Computed values

According to PBE0-D3(BJ)//ωB97X-D3(BJ), the vapor-phase conversion of ZrCl4 and BBr3 into ZrBrCl3 and BBr2Cl by exchange of ligands (remark: not checked against measurements) has an enthalpy of reaction at 298 K of -10.7 kJ mol⁻¹.
According to ωB97M-V//ωB97X-D3(BJ), the gas-phase oxidative addition RhCl3 + H2S → RhH(SH)Cl3 (remark: this method missed its lab check on transition metals' reaction enthalpies; a ground state's spin is unsure; a species has a lower, rearranged form) has an enthalpy of reaction at 298 K of 19.3 kJ mol⁻¹, a ΔG_rxn (100 °C, 1 bar) of 70.4 kJ mol⁻¹, a ΔG_rxn (200 °C, 1 bar) of 83.8 kJ mol⁻¹, a ΔG_rxn (300 °C, 1 bar) of 96.8 kJ mol⁻¹ and a ΔG_rxn (400 °C, 1 bar) of 109.5 kJ mol⁻¹.
According to PW6B95-D3(BJ)//ωB97X-D3(BJ), the vapor-phase conversion of SnHCl3 and SiH4 into SnH2Cl2 and SiH3Cl by exchange of ligands (remark: not checked against measurements) has an enthalpy of reaction at 298 K of -7.2 kJ mol⁻¹.
According to ωB97M-V//ωB97X-D3(BJ), the gas-phase abstraction Ru(C6H6)(chd) + O → Ru(cyclo[CH2CHCHCHCHCH])(C6H6) + OH (chd: 1,3-cyclohexadiene) (remark: this method missed its lab check on transition metals' reaction enthalpies) has an enthalpy of reaction at 298 K of -76.8 kJ mol⁻¹, a ΔG_rxn (100 °C, 1 bar) of -87.7 kJ mol⁻¹, a ΔG_rxn (200 °C, 1 bar) of -90.8 kJ mol⁻¹, a ΔG_rxn (300 °C, 1 bar) of -94.0 kJ mol⁻¹ and a ΔG_rxn (400 °C, 1 bar) of -97.2 kJ mol⁻¹.
According to CCSD(T)//ωB97X-D3(BJ), the vapor-phase conversion of SiH2I2 and AlI3 into SiHI3 and AlHI2 by exchange of ligands (remark: not checked against measurements) has an enthalpy of reaction at 298 K of 65.8 kJ mol⁻¹.
According to r2SCAN-D4//ωB97X-D3(BJ), gas-phase HF activation by PtCl2(CO)2 through oxidative addition to yield PtHCl2F(CO)2 (remark: the same calculation in ωB97M-V missed its lab check on transition metals' reaction enthalpies) has an enthalpy of reaction at 298 K of 161.6 kJ mol⁻¹.
According to r2SCAN-D4//ωB97X-D3(BJ), SiH3Br + H2 → SiH4 + HBr (gas-phase protonolysis) has an enthalpy of reaction at 298 K of 75.6 kJ mol⁻¹.
At the ωB97M-V//ωB97X-D3(BJ) level, SiHCl3 + CH3SH → SiCl3SCH3 + H2 (gas-phase protonolysis) shows an enthalpy of reaction at 298 K of -50.6 kJ mol⁻¹, a ΔG_rxn (100 °C, 1 bar) of -34.7 kJ mol⁻¹, a ΔG_rxn (200 °C, 1 bar) of -30.4 kJ mol⁻¹, a ΔG_rxn (300 °C, 1 bar) of -26.5 kJ mol⁻¹ and a ΔG_rxn (400 °C, 1 bar) of -22.7 kJ mol⁻¹.
According to PBE0-D3(BJ)//ωB97X-D3(BJ), the gas-phase formation of MoO2(SiCl3)F and SiCl3F from MoO2F2 and Si2Cl6 by silylation (remark: not checked against measurements; a species has a lower, rearranged form) has an enthalpy of reaction at 298 K of -17.7 kJ mol⁻¹.
According to PW6B95-D3(BJ)//ωB97X-D3(BJ), the gas-phase reaction HfCpCl3 + cyclo[OSiH2OSiH2OSiH2OSiH2] → Hf(OSiH2OSiH2OSiH2OSiH2(cyclo[CHCHCHCHCH]))Cl3 (second reactant: a molecular model of a siloxane ring of four Si; surface modeled: silica) (remark: not checked against measurements; the new group bends back onto the metal, which a surface may not allow) has an enthalpy of reaction at 298 K of 49.9 kJ mol⁻¹.
At the r2SCAN-D4//ωB97X-D3(BJ) level, TaBr5 + CH3CH2OH → Ta(CH3CH2O)Br4 + HBr (gas-phase protonolysis) (remark: the same calculation in ωB97M-V missed its lab check on transition metals' reaction enthalpies) shows an enthalpy of reaction at 298 K of -45.2 kJ mol⁻¹.
At the PBE0-D3(BJ)//ωB97X-D3(BJ) level, the gas-phase abstraction RuH2(PF3)4 + CH3 → RuH(PF3)4 + CH4 (remark: the same calculation in ωB97M-V missed its lab check on transition metals' reaction enthalpies) shows an enthalpy of reaction at 298 K of -119.8 kJ mol⁻¹.
At the PBE0-D3(BJ)//ωB97X-D3(BJ) level, the vapor-phase conversion of TaF5 and SiCl(CH3)3 into TaClF4 and SiF(CH3)3 by exchange of ligands (remark: not checked against measurements) shows an enthalpy of reaction at 298 K of -6.8 kJ mol⁻¹.
At the ωB97M-V//ωB97X-D3(BJ) level, the gas-phase ligand exchange Cu(dmap)2 + SiH2I2 → Cu(dmap)I + SiH2IOCH(CH2N(CH3)2)(CH3) (dmap: 1-dimethylamino-2-propoxide) (remark: not checked against measurements) shows an enthalpy of reaction at 298 K of -71.6 kJ mol⁻¹, a ΔG_rxn (100 °C, 1 bar) of -80.3 kJ mol⁻¹, a ΔG_rxn (200 °C, 1 bar) of -82.5 kJ mol⁻¹, a ΔG_rxn (300 °C, 1 bar) of -84.6 kJ mol⁻¹ and a ΔG_rxn (400 °C, 1 bar) of -86.7 kJ mol⁻¹.
According to PBE0-D3(BJ)//ωB97X-D3(BJ), the gas-phase ligand exchange SnCl2 + SiH2I2 → SnClI + SiH2ClI (remark: not checked against measurements) has an enthalpy of reaction at 298 K of -26.4 kJ mol⁻¹.
At the PW6B95-D3(BJ)//ωB97X-D3(BJ) level, the ligand exchange Rh(acac)(COD) + BCl3 → Rh(COD)Cl + BCl2OC(CH3)(CHC(CH3)(O)) in the gas phase (acac: acetylacetonate, cod: 1,5-cyclooctadiene) (remark: not checked against measurements) shows an enthalpy of reaction at 298 K of -48.7 kJ mol⁻¹.
According to PBE0-D3(BJ)//ωB97X-D3(BJ), the vapor-phase conversion of GaH(C2H5)2 and SiH4 into GaH2(C2H5) and SiH3CH2CH3 by exchange of ligands (remark: not checked against measurements) has an enthalpy of reaction at 298 K of -12.8 kJ mol⁻¹.
At the ωB97M-V//ωB97X-D3(BJ) level, the gas-phase oxidative addition RhH(CO)3 + CH3CH2I → RhH(C2H5)I(CO)3 (remark: this method missed its lab check on transition metals' reaction enthalpies) shows an enthalpy of reaction at 298 K of -61.2 kJ mol⁻¹, a ΔG_rxn (100 °C, 1 bar) of 7.6 kJ mol⁻¹, a ΔG_rxn (200 °C, 1 bar) of 27.0 kJ mol⁻¹, a ΔG_rxn (300 °C, 1 bar) of 46.4 kJ mol⁻¹ and a ΔG_rxn (400 °C, 1 bar) of 65.8 kJ mol⁻¹.
According to PBE0-D3(BJ)//ωB97X-D3(BJ), the gas-phase abstraction Ru(η4-C4H6)(η6-C6H5Et) + F → Ru(cyclo[C(CHCH3)CHCHCHCHCH])(CH2CHCHCH2) + HF (PhEt: ethylbenzene) (remark: the same calculation in ωB97M-V missed its lab check on transition metals' reaction enthalpies) has an enthalpy of reaction at 298 K of -191.0 kJ mol⁻¹.
According to PW6B95-D3(BJ)//ωB97X-D3(BJ), the gas-phase ligand exchange SnH3(CH3) + SiH4 → SnH4 + SiH3CH3 (remark: not checked against measurements) has an enthalpy of reaction at 298 K of -18.5 kJ mol⁻¹.
According to CCSD(T)//ωB97X-D3(BJ), the gas-phase ligand exchange NiCl2 + AlI3 → NiClI + AlClI2 (remark: not checked against measurements) has an enthalpy of reaction at 298 K of -26.7 kJ mol⁻¹.
According to CCSD(T)//ωB97X-D3(BJ), Ga(CH3)3 + HBr → Ga(CH3)2Br + CH4 (gas-phase protonolysis) has an enthalpy of reaction at 298 K of -158.0 kJ mol⁻¹.
At the PW6B95-D3(BJ)//ωB97X-D3(BJ) level, the gas-phase oxidative addition Ni(CO)3 + Cl2 → NiCl2(CO)3 (remark: the same calculation in ωB97M-V missed its lab check on transition metals' reaction enthalpies) shows an enthalpy of reaction at 298 K of -177.6 kJ mol⁻¹.
According to CCSD(T)//ωB97X-D3(BJ), the gas-phase oxidative addition RhCp + Cl2 → RhCpCl2 (remark: the same calculation in ωB97M-V missed its lab check on transition metals' reaction enthalpies) has an enthalpy of reaction at 298 K of -459.9 kJ mol⁻¹.